Computed values

HSE06 hybrid DFT run on rock-salt RbI, Schottky vacancy pair finished: formation energy with the defects far apart and fully ionised = 1.80 eV
RPA+ on HSE06's orbitals run on CsCl-type CsBr, Va_{Br}[0] center, neutral charge state, unpaired electrons: 1 (remark: this method missed its lab check) finished: E_f relative to half a free Br2 molecule = 4.69 eV
HSE06 hybrid DFT run on ordered ferroelectric Hf0.5Zr0.5O2, Va_{O}[0] center (on the site with bonds of Zr 2.03, Hf 2.13, Zr 2.16 Å), neutral charge state (remark: this method missed its lab check) finished: E_f relative to half a free O2 molecule = 6.46 eV
RPA+ on HSE06's orbitals run on rock-salt LiCl, Schottky vacancy pair finished: formation energy with the defects far apart and fully ionised = 1.51 eV